Simulation summary

| crystal | symmetry | case | method | remark | result |
|---|---|---|---|---|---|
| one Ti atom on free-standing monolayer 1T-TiS2 with one S vacancy in the upper face | - | where it lands from above | r2SCAN+rVV10 | - | Bader charge of Ti 1.23 e; Hirshfeld magnetic moment of Ti 1.23 Bohr magnetons; M_tot 2.07 Bohr magnetons; nearest-neighbor Ti–S distance 2.30 Å; shortest Ti-Ti distance 2.81 Å |
| surface reaction MoO2Cl2_ads → MoOCl2_ads + O_ads on Mo(110) with 7.1 × 10¹⁴ cm⁻² of preadsorbed CH3 | - | surface cell area 1.12 nm² | harmonic transition-state theory on rev-vdW-DF2 | this method missed its lab check on clean surfaces' barriers; the saddle has no imaginary mode on a rigid slab; may be too fast, as any rise to the separated fragments isn't counted | log10 of the forward rate constant in s⁻¹ at 200 °C 10.6; log10 of the forward rate constant in s⁻¹ at 300 °C 10.9; log10 of the forward rate constant in s⁻¹ at 400 °C 11.2; log10 of the probability of reaction per impinging gas molecule at 300 °C, provided the layer does not block it 0.0 |
| aqueous cleavage of the Ga-O bond of Ga(OH)2(H2O)-OSn(OH)3 (a cluster model of an oxide of In, Ga, Zn or Sn, such as IGZO or ITO) by OH⁻ | - | 3 additional explicit water molecules, 1 M etchant, hydrolysis | PBE0-D3(BJ)/SMD//B3LYP-D4 | this method missed its lab check; the metal has fewer neighbors than in many solids, so may react far more easily than its film; the metal may hold too few waters; ωB97M-V's barriers on metals are below measured ones; forms with a further bridge, which can be much lower, were left out | overall free-energy barrier ΔG‡ (25 °C, largest climb from the reactants or any earlier minimum) 25.2 kJ/mol; log10 k (Eyring, per bond, k in s⁻¹, 25 °C, 1 M etchant) 8.4 |
| cubic BAs | F-43m, cubic | sodium replacing boron (Na_B) | DD-RSH-CAM | - | q_max (stable charge states) 1 e |